Simulation summary

r2SCAN+rVV10 run on hydroxylated anatase TiO2(001), with 4.7 terminal OH per nm², surface O atom (bonded to Ti, and to Ti of the adsorbate; accepting an H bond from O; level with the adsorbate-free surface's top heavy atom) beside the adsorbed product of the step O-Ti(NMe2)3* + OH → O-Ti(NMe2)2(OH)* + NMe2 (earlier: Ti(NMe2)4 binds at O-H and loses NMe2 as HNMe2), coverage 0.78 per nm² (remark: the real surface's full reconstruction is left out; the product may have lower forms) finished: O–Ti bond length = 1.78 Å, substrate–adsorbate bond distance d(O–Ti) = 1.92 Å, H···A hydrogen-bond length (accepted from O) = 1.57 Å